Calculated properties

compound  space group  functional  remark  energy of mixing from VGe2 and VSi2 in the P6222 structure [meV/atom]
V3Si5Ge  #5  LDA  doubtful: it includes the strain energy of another functional's geometry  14.55